Compound  Symmetry  Case  Method  Remark  Result
elementary step SiH<sub>2</sub>F* → SiH<sub>2</sub>* + F* on the Si-terminated (011) surface of MnP-type RhSi (axes b < a < c)  -  -  r2SCAN+rVV10//rev-vdW-DF2  the same calculation in rev-vdW-DF2 missed its lab check  reaction barrier measured from the adsorbed reactant 0.24 eV
amorphous SiO<sub>2</sub> after drying, with 1.4 free OH/nm² and exposed, strained Si centers  -  N atom (bonded to 2 C, and to Si of the surface) of intact adsorbed 1,2,4-triazole, coverage 0.69 × 10¹⁴ cm⁻²  HSE06 ΔSCF on r2SCAN+rVV10 geometries  its lab check passed, but had no case like this; one small patch, and a learned potential made the glass; the surface is metastable, as it has a lower form  N 1s core-electron binding energy (CEBE) from the adsorbate-free substrate's vacuum level on a scale anchored to one measured line 407.43 eV
polar orthorhombic (Pca21) HfO<sub>2</sub> with La on 3.12% of the cation sites and F on 1.56% of the anion sites  -  fully relaxed, one Hf<sub>31</sub>LaO<sub>63</sub>F SQS, uniform switching through the tetragonal P4_2/nmc structure  DFT-LDA  not checked against measurements; the tetragonal structure is distorted  ferroelectric switching barrier 77.9 meV per formula unit; energy difference between the reversed and initial states at fixed dopant positions 9.1 meV per formula unit; P<sub>sp</sub> (half the switching charge along c) 54.9 μC/cm²
gas-phase protolysis Ru(C2H5)Cp(CO)2 + HCl → Ru(C2H5)Cl(CO)2 + CpH  -  -  ωB97M-V//ωB97X-D3(BJ)  this method missed its lab check on transition metals' reaction enthalpies  enthalpy of reaction at 298 K 105.2 kJ mol⁻¹; reaction Gibbs energy Δ<sub>r</sub>G at 100 °C and 1 bar 88.7 kJ mol⁻¹; reaction Gibbs energy Δ<sub>r</sub>G at 200 °C and 1 bar 84.2 kJ mol⁻¹; reaction Gibbs energy Δ<sub>r</sub>G at 300 °C and 1 bar 79.8 kJ mol⁻¹; reaction Gibbs energy Δ<sub>r</sub>G at 400 °C and 1 bar 75.5 kJ mol⁻¹
O vacancy close to the o-Hf<sub>0.5</sub>Zr<sub>0.5</sub>O<sub>2</sub>(100)/a-SiO<sub>2</sub> heterointerface  -  0.3 Å into the orthorhombic Hf0.5Zr0.5O2 from interface 2, at a site bonded to 1 Hf + 1 Si + 1 Zr, Fermi level at the VBM of orthorhombic Hf0.5Zr0.5O2, against O2 molecules  r²SCAN  one site in one model; the defect moves or rebonds away from this site; not checked against measurements  formation energy for a defect charge of +2 -0.26 eV; formation energy for a defect charge of +1 3.40 eV
gas-phase dissociative electron attachment e⁻ + Sn(dmamp) → Sn⁻ + dmamp  -  dmamp: 1-dimethylamino-2-methyl-2-propoxo  B2GP-PLYP-D3(BJ)//ωB97X-D3(BJ)  not checked against measurements  thermochemical threshold at 0 K 2.85 eV
cubic BAs  F-43m  Be-on-B substitution, defects of charge -1, ignoring scattering from mobile carriers  HSE06 (partly with r2SCAN force constants) + T-matrix and Boltzmann transport  the same calculation in r2SCAN missed its lab check on dopants that give free carriers  κ<sub>ph</sub> (T = 300 K, n<sub>def</sub> = 1 × 10¹⁷ cm⁻³) 1610 W m-1 K-1; phonon thermal conductivity at 300 K and a defect density of 1 × 10¹⁸ cm⁻³ 1510 W m-1 K-1; phononic thermal conductivity at 300 K with 1 × 10¹⁹ defects per cubic centimetre 968 W m-1 K-1; κ<sub>L</sub> at 300 K with 1 × 10²⁰ defects/cm³ 316 W m-1 K-1; phonon heat conductivity for 1 × 10²¹ defects per cubic centimeter at 300 K 107 W m-1 K-1
oxygen vacancy in amorphous mixed In–Zn oxide, metal ratio In:Zn = 1:5  -  150-atom supercell, sample 4  DD-PBE0  a learned potential made the glass; not checked against measurements; the highest saddle's energy is only estimated  long-range migration enthalpy E<sub>m</sub> from the ground-state site, q = +2 1.21 eV
H-terminated Si<sub>0.5</sub>Ge<sub>0.5</sub>(100)-(2×1) (one H per dimer atom)  -  reaction Ge-H* + SiH2Cl2 → Ge-Cl* + SiH3Cl, surface cell area 1.22 nm², p = 10 Pa  transition-state theory on HSE06-D3(BJ)//r2SCAN+rVV10  not checked against measurements; one random arrangement of the alloy  base-10 logarithm of the product desorption rate constant in s⁻¹ at 250 °C 13.0
AlH<sub>2</sub>Cl* on Al-terminated RuAl(100)  -  -  detailed balance with unit sticking on r2SCAN+rVV10//rev-vdW-DF2  the same calculation in rev-vdW-DF2 missed its lab check on binding energies  log10(k<sub>des</sub>/s⁻¹) at 200 °C -10.5; log10(k<sub>des</sub>/s⁻¹) at 300 °C -5.6; log10(k<sub>des</sub>/s⁻¹) at 400 °C -2.3
gas-phase reaction ReCp(C2Me2)(CO)2 → ReCp(CO)2 + butyne  -  C2Me2: 2-butyne, butyne: 2-butyne  a collision-limit estimate on ωB97M-V//PBE0-D3(BJ)  not checked against measurements  maximum possible log10 k∞ at 200 °C, k∞ in s⁻¹ -3.7; maximum possible log10 k∞ at 300 °C, k∞ in s⁻¹ 0.2; maximum possible log10 k∞ at 400 °C, k∞ in s⁻¹ 3.0
amorphous In-Ga-Zn-O (In:Ga:Zn = 4:2:3)  -  In atom (neighbours O at 2.02, 2.15, 2.15, 2.23 and 2.37 Å; nearest metal Zn at 2.96 Å; 2.27 Å from the defect) at an O vacancy holding one H (charge 0; as H on metal; the missing O was bonded to 1 In, 1 Ga and 2 Zn; nearest metals In at 1.7 Å, In at 2.2 Å, In at 2.3 Å, Zn at 2.9 Å and Ga at 3.4 Å)  HSE06 on r2SCAN geometries  not checked against measurements; a learned potential made the glass; this method's Ga and In couplings were 30 to 70% too small in two measured radicals; the isotropic part lacks core polarization; this form is never the stable one in HSE06  isotropic hyperfine constant A<sub>iso</sub> of ¹¹⁵In 587 MHz; weakest principal hyperfine coupling to the indium-115 nucleus 549 MHz; intermediate-magnitude principal value of the ¹¹⁵In hyperfine tensor 550 MHz; ¹¹⁵In HFCC (largest-magnitude principal component) 664 MHz
an isolated pair of neutral Cl and Sr atoms  -  lowest electronic state found, relative to the separate atoms  scalar-relativistic ωB97M-V  not checked against measurements  energy relative to the separated atoms at R = 1.8 Å 3.414 eV; energy relative to the separated atoms at R = 2 Å -1.060 eV; energy relative to the separated atoms at R = 2.2 Å -3.185 eV
hydrolytic cleavage of the indium–oxygen bond of the In<sub>2</sub>O<sub>3</sub> model compound InF<sub>2</sub>(H<sub>2</sub>O)-OIn(OH)<sub>2</sub>(H<sub>2</sub>O) by H2O in an aqueous medium  -  model with 3 extra explicit waters, bond hydrolysis in pure water  ωB97M-V/SMD//B3LYP-D4  this method missed its lab check; the change with temperature is unreliable; the metal has fewer neighbors than in many solids, so may react far more easily than its film; the metal may hold too few waters; ωB97M-V's barriers on metals are below measured ones; forms with a further bridge, which can be much lower, were left out  overall free-energy barrier ΔG‡ (80 °C, largest climb from the reactants or any earlier minimum) 53.4 kJ mol⁻¹; base-10 logarithm of the per-bond Eyring rate (s⁻¹) in neat water at 80 °C 5.0; overall free-energy barrier ΔG‡ (160 °C, largest climb from the reactants or any earlier minimum) 54.9 kJ mol⁻¹; base-10 logarithm of the per-bond Eyring rate (s⁻¹) in neat water at 160 °C 6.3
adsorbate-free CoSi<sub>2</sub>(111) cut to expose an intact Si-Co-Si sandwich layer  -  F atom (bonded to Si of the surface) of reacted CF3 (split into CF2 (on Co and Si) and F (on Si)), coverage 0.91 × 10¹⁴ cm⁻²  RPBE ΔSCF on r2SCAN+rVV10 geometries  its lab check passed, but had no case like this; other products may be lower  fluorine 1s electron binding energy below the Fermi level after calibration against a single experimental peak 684.55 eV
amorphous In-Ga-Zn-O (In:Ga:Zn = 10:1:1)  -  In atom (bonded to 6 O; 2.46 Å from the defect) at interstitial H (charge -1; as a hydroxyl; nearest metals In at 2.4 Å, In at 2.5 Å, In at 2.6 Å, In at 2.9 Å and In at 3.1 Å)  r²SCAN  not checked against measurements; a learned potential made the glass; it may ionize in a larger cell; metals trap two of the electrons, and in HSE06 such forms are almost never as stable as charge +1; without the cell's charged background, about 0.2 eV higher per unit of positive charge; with the core hole its sign may differ  initial-state chemical shift of the In 1s binding energy from its mean in the defect-free film -0.34 eV; initial-state In 1s core-level binding energy shift relative to the same atom in the defect-free structure -0.28 eV